DFT results

4H-silicon carbide, Sc<sub>Si</sub>-Mg<sub>Si</sub> complex, 4H polytype, charge -1, spin 1, on the hexagonal site of Si and the quasi-cubic site of Si, about C1 symmetry, nucleus: C with 3 Si at 1.85 to 1.86 Å and 1 Mg at 2.14 Å, 3.3 Å from the atom with the most spin by r2SCAN on HSE06 geometries (remark: the ground state is unsure) => local spin population from Voronoi analysis 0.471 electrons
m-zirconium dioxide, V<sub>O</sub>-La<sub>Zr</sub> complex, charge -2, spin 1/2, on the O site with 3 Zr at a mean 2.09 Å, about C1 symmetry, nucleus: La with 7 O at 2.26 to 3.16 Å, part of the defect, 3.57 Å from the atom with the most spin by r2SCAN on HSE06 geometries => local spin population from Voronoi analysis 0.019 electrons
monoclinic hafnia in #14, La<sub>Hf</sub>-F<sub>O</sub> complex, charge +1, spin 1/2, on the O site with 3 Hf at a mean 2.08 Å, about C1 symmetry, nucleus: Hf with 7 O at 2.02 to 2.28 Å, 3.92 Å from the atom with the most spin by r2SCAN on HSE06 geometries => local spin population from Voronoi analysis 0.004 electrons
diamond cubic Si in Fd-3m, Pt on Si's site next to Se on Si's site, charge 0, spin 1, about C3v symmetry, nucleus: Si with 4 Si at 2.35 to 2.36 Å, 6.0 Å from the atom with the most spin, mean of 3 alike by HSE (remark: the ground state is unsure; sensitive to the k-mesh) => local spin population from Voronoi analysis 0.012 electrons, PAW-sphere s spin population of the atom 0.001 electrons, local p-channel spin population (PAW-sphere projection) 0.005 electrons
gallium nitride (GaN), V<sub>N</sub>-Mn<sub>Ga</sub> complex, charge +3, spin 2, about Cs symmetry, nucleus: Ga with 4 N at 1.92 to 1.99 Å, 3.13 Å from the atom with the most spin, mean of 2 alike by PBEsol on HSE06 geometries => local spin population from Voronoi analysis 0.004 electrons
hafnium silicate (HfSiO<sub>4</sub>) in #141, V<sub>O</sub>-Ti<sub>Hf</sub> complex, charge -2, spin 1, about Cs symmetry, nucleus: Si with 3 O at 1.69 to 1.70 Å, 2.85 Å from the atom with the most spin by PBEsol on HSE06 geometries => local spin population from Voronoi analysis 0.080 electrons
zirconium silicate (ZrSiO<sub>4</sub>) in #141, H<sub>i</sub>-H<sub>i</sub> complex, charge +1, spin 1/2, about C1 symmetry, nucleus: O with 1 Si at 1.61 Å and 2 Zr at 2.17 to 2.20 Å, 2.17 Å from the atom with the most spin by r2SCAN on HSE06 geometries (remark: this charge is never the stable one) => local spin population from Voronoi analysis 0.044 electrons
gallium phosphide (GaP), point defect Au<sub>Ga</sub>, charge -1, spin 1/2, about Cs symmetry, nucleus: P with 4 Ga at 2.35 to 2.37 Å, 3.84 Å from the atom with the most spin by r2SCAN on HSE06 geometries => local spin population from Voronoi analysis 0.019 electrons
ordered Hf<sub>0.5</sub>Zr<sub>0.5</sub>O<sub>2</sub> in #7, point defect Co<sub>Hf</sub>, polar orthorhombic phase, Hf and Zr in alternate (001) planes, charge -3, spin 1, about C1 symmetry, nucleus: Zr with 7 O at 1.97 to 2.29 Å, 3.15 Å from the atom with the most spin by DD-PBE0 on HSE06 geometries => local spin population from Voronoi analysis -0.039 electrons
zinc-blende SiGe in F-43m, interstitial Cr, an ordered alloy, charge +1, spin 5/2, about Td symmetry, nucleus: Si with 4 Ge at 2.40 Å, 4.62 Å from the atom with the most spin, mean of 12 alike by DD-PBE0 on HSE06 geometries => local spin population from Voronoi analysis 0.009 electrons
beta-silicon nitride, point defect Ag<sub>Si</sub>, charge +1, spin 2, about Cs symmetry, nucleus: Si with 4 N at 1.69 to 1.74 Å, 3.6 Å from the atom with the most spin, mean of 2 alike by r2SCAN on HSE06 geometries (remark: the ground state is unsure) => local spin population from Voronoi analysis 0.006 electrons